Simulation summary

compound & space group & case & functional & remark & result \\
\hline
clean GaN(10$\bar{1}$0) slab & - & band of the antisymmetric Ga-N stretch of N bonded to three Ga and Si (the higher in wavenumber of 2 such; one mode per cell) at the reacting site after the step SiMe3(NMe2) → SiMe3* + NMe2*, 1.0 nm² surface cell & DFT-PBEsol & not checked against measurements; the product may have lower forms & I$_{IR}$ per cell (E ⊥ surface) 0.0 km/mol \\
ordered Mg$_{0.5}$Zn$_{0.5}$Se & P$\bar{4}$m2, no. 115 & phosphorus at an interstitial site, ordered phase of the alloy & G₀W₀@r²SCAN + r²SCAN+rVV10 relaxation energies & a lower state may be missing; the host's gap may be too narrow; not converged with the cell's size; not checked against measurements & trap level E$_t$ − E$_v$ (+1/0) 1.85 eV; trap level E$_t$ − E$_v$ (0/−1) 2.05 eV \\
trimolybdenum silicide (Mo$_3$Si) & Pm$\bar{3}$n, no. 223 & iron at an interstitial site & optB86b-vdW on r²SCAN geometries & not checked against measurements & solution energy of Fe relative to bulk Fe 4.46 eV \\
amorphous InGaZnO4 with 6.9 OH per nm² & - & band of the antisymmetric deformation of CH3 bonded to Ga (2 modes per cell) at the reacting site after the step O-GaMe2* + H2O → O-GaMe(OH)* + CH4 (earlier: GaMe3 binds at O-H and loses Me as CH4), 1.2 nm² cell & r²SCAN+rVV10 & such values missed their lab check in r2SCAN+rVV10; one small patch, and a learned potential made the glass; the product may have lower forms & intensity-weighted harmonic frequency ΣI_iω_i/ΣI_i 1451 1/cm; harmonic frequency with H replaced by D 1048 1/cm \\
alpha-aluminium oxide & - & iridium-on-aluminum substitution, charge +1, spin 1/2, about C3 symmetry, nucleus: O with 3 Al at 1.88 to 2.07 Å and 1 Ir at 1.99 Å, 1.99 Å from the atom with the most spin, mean of 3 alike & hybrid DFT (HSE06) & - & isotropic ¹⁷O hyperfine constant A$_{iso}$ -2.79 MHz; anisotropic ¹⁷O hyperfine coupling constant b (A∥ = a + 2b) -5.93 MHz; C$_Q$(¹⁷O) -4.21 MHz; asymmetry parameter of the electric-field-gradient (EFG) tensor 0.87; Voronoi spin population of the atom 0.031 electrons; p-orbital spin population in the atom's PAW sphere 0.020 electrons \\
ferroelectric o-phase (Pca21) Hf$_{0.5}$Zr$_{0.5}$O$_2$ (111) layer between two grounded Ru (0001) contacts & - & 6 cation planes thick, ordered alloy, hcp Ru strained to fit the film, abrupt single-domain model, polarization counted from cubic fluorite, with Sr in place of all the outermost cations and 1 O removed for each outermost cation at its top interface, polarized toward the top interface, at the interface that the polarization points toward & r²SCAN+rVV10 & not checked against measurements; the film reconstructed here & interplanar distance from the film's interfacial cation layer to the nearest electrode plane 3.13 Å; buckling of the first electrode layer 0.14 Å; total Bader charge in the interface-side half of the electrode slab -1.90 e/nm² \\
oxygen vacancy near the interface of nitridation-treated SiO$_2$ on the polar surfaces of 4H-SiC & - & 0.4 Å into the amorphous SiO2 from interface 1, the Si face, (0001), of 4H-SiC against nitrided SiO2, total charge 0, reaction: Si-Si + HCl → Si-Cl + H-Si & DFT (r2SCAN) & one path at one site in one model; may include a change elsewhere in the stack; not checked against measurements & forward activation energy 0.73 eV; reverse energy barrier 1.79 eV; ΔE$_{rxn}$ -1.06 eV \\
Zn-doped 3C-SiC (F-43m) with 3.12% of the C sites substituted (1.5×10²¹ cm⁻³) & - & non-SOC calculation, ordered array of neutral impurities, host at its undoped r2SCAN lattice constants & DFT (r2SCAN) & not checked against measurements; the valence band edge is ill-defined & calculated average energy of the lowest majority-spin dopant band in the gap above the VB edge 0.95 eV; calculated lower edge of the lowest majority-spin in-gap impurity band relative to the VBM 0.80 eV; calculated E$_{IB}$,top − E$_{VBM}$ for the lowest majority-spin in-gap impurity band 1.43 eV; occupancy of the lowest majority-spin impurity band in the band gap 100 %; Zn-projected weight of the lowest spin-majority gap impurity band 28 %; weight on atoms neighboring Zn of the lowest majority-spin impurity band in the band gap 29 % \\
ordered Mg$_{0.25}$Zn$_{0.75}$Se & P$\bar{4}$3m, no. 215 & nickel at an interstitial site, ordered phase of the alloy & DD-RSH-CAM & a lower state may be missing; less sure for a partly filled d or f shell; this method missed its lab check & trap level E$_t$ − E$_v$ (+2/+1) 1.56 eV; trap depth E$_c$ − E$_t$ (+2/+1) 1.81 eV \\
molybdenum disilicide (MoSi$_2$) & P6$_2$22, no. 180 & (10$\bar{1}$1) cleavage, C40 structure, cut through one atomic plane with its atoms split between the two sides, Si-terminated on both sides & DFT (r2SCAN) & not checked against measurements; r2SCAN probably overstates the clean faces' magnetism; treated as a metal, though r2SCAN gives it a small gap; this cut was chosen for its relaxed work, and a flat one may break fewer bonds & unrelaxed work of separation (both surfaces combined) 4.77 J m-2; maximum traction under rigid separation 36.2 GPa; opening δ at σ$_{max}$ 0.55 Å; unrelaxed cleavage energy per broken bond 0.52 eV \\
amorphous HfO2 with 6.7 OH per nm² & - & reaction O-H* + Zr(NMe2)4 → O-Zr(NMe2)3* + HNMe2 (first ligand exchange), 1.19 nm² cell & r²SCAN+rVV10 & one patch of a glass that a learned potential made & Zr-O bond length of the newly formed bond in the product 2.13 Å \\
near-interface V_O, SiO$_2$ on the polar faces of Al$_{0.25}$Ga$_{0.75}$N & - & 2.6 Å into the amorphous SiO2 from interface 1, the metal face, (0001), of Al0.25Ga0.75N against SiO2, at a site bonded to 2 Si, Fermi level at the VBM of Al0.25Ga0.75N, against O2 molecules & hybrid DFT (HSE06) & one site in one model; not checked against measurements & defect formation energy E$_f$ for q = +2 2.19 eV; defect formation energy E$_f$ for q = +1 4.04 eV; defect formation energy E$_f$ for q = 0 4.91 eV \\